First-principles data

Task: estimate the DFT (PBEsol) result for tetragonal ZrVC2 (zirconium vanadium carbide) (space group P4/mmm, No. 123).
Answer: bulk modulus B 258 GPa

Task: estimate the DFT (PBE) result for simple cubic antimony (P = 1 GPa).
Answer: bulk modulus B 61 GPa
In the lab, Sb (R-3m) at ambient pressure shows a bulk modulus of 39.7 GPa.

Q: What does rVV10 give for trigonal Ge3BrI5 (space group P3m1, No. 156)?
A: The bulk modulus B is 20 GPa.

Task: estimate the DFT (PBEsol) result for zinc-blende tin carbide.
Answer: bulk modulus B 136 GPa

Task: estimate the r2SCAN meta-GGA result for HgMg3S3Se (space group P3m1) (on the lattice of HgCd3S3Se).
Answer: bulk modulus B 39 GPa

Task: estimate the MACE-MPA-0 (machine-learned potential) result for tetragonal PbLi2NAs (space group P4/mmm, No. 123).
Answer: bulk modulus B 59 GPa

Task: estimate the PET-OMat-S (machine-learned potential) result for TaNb3N4 (space group C2) (C2 order with 44% unlike pairs).
Answer: bulk modulus B 325 GPa

Q: What does PET-MAD-S 1.6 (machine-learned potential) give for trigonal MoSiC2 (space group P3m1, No. 156)?
A: The bulk modulus B is 213 GPa.

Q: What does DFT-LDA give for hexagonal GaB3N2P2 (space group P-6m2, No. 187)?
A: The bulk modulus B is 89 GPa.

Q: What does DFT (PBE) give for rock-salt PbSe (space group Fm-3m)?
A: The bulk modulus B is 47 GPa.
When PbSe (Fm-3m) is measured, the bulk modulus is 54.1 GPa (298 K).

Task: estimate the r2SCAN meta-GGA result for cubic TiGe (titanium germanide) (space group F-43m, No. 216) (at the lattice parameters of SnGe).
Answer: bulk modulus B 34 GPa

Task: estimate the DFT (PBE) result for trigonal ZrMoN2 (zirconium molybdenum nitride) (space group P-3m1, No. 164).
Answer: bulk modulus B 279 GPa